Calculated properties

compound; space group; case; method; remark; heat of solution at saturation [eV]; change of volume [Å³ per solute atom]
HfTiN2; P4/mmm; dilute Ta solute; r²SCAN; it replaces Hf; 0.35; -2.4
Y7Rh3; P63mc; dilute Si solute; r²SCAN; it replaces Rh; 0.43; 3.7
Li15Pd4; I-43d, No. 220; dilute Mg solute; r²SCAN; it replaces Li; 0.09; 4.2
Ti5Ge3; P63/mcm; dilute La solute; r²SCAN; it replaces Ti; 2.11; 17.1
TiSi2-type TiGe2; -; dilute Ca solute; r²SCAN; it replaces Ti; 2.38; 15.3
InBi; P4/nmm; dilute Mg solute; r²SCAN+rVV10; it replaces In; 0.38; -2.0
BaAg2Sn2; I4/mmm, No. 139; dilute Nb solute; r²SCAN; it replaces Ag; 1.28; 3.0
TaW7; Im-3m, No. 229; dilute Cu solute; r²SCAN; it replaces W; 1.88; -2.8